Q: What does GGA-PBEsol give for HgCd2SSe2 (Cm) (remark: without LO-TO splitting)?
A: The highest optical phonon frequency at Γ is 263 cm^-1.

Q: What does MACE-MPA-0 (machine-learned potential) give for Pd5Cu3 (P4/mmm)?
A: The K0 is 140 GPa.

Q: What does DFT-LDA give for GaAlTe2 (P-6m2)?
A: The cell volume per atom is 29.1 Å³ per atom.

Q: What does HSE give for rock-salt LaN (Fm-3m)?
A: The computed VBM–CBM gap is 0.75 eV.

Task: estimate the PET-MAD-S 1.6 (machine-learned potential) result for Ta5W2 (#166).
Answer: E_f -0.05 eV/atom

Task: estimate the HISS result for Mg3MnO4 (#65) (remark: not the ground state).
Answer: computed VBM–CBM gap 4.74 eV

Q: What does SCAN give for Hf3Zr3PdSb2 (#189) (+3% biaxial strain in the (0001) plane)?
A: The DOS near EF (about ±0.2 eV) is 0.523 states/eV per atom.

Task: estimate the SevenNet-0 (machine-learned potential) result for Mn5Ni (#38).
Answer: lowest zone-center optical phonon frequency (negative if imaginary) 85.16 cm^-1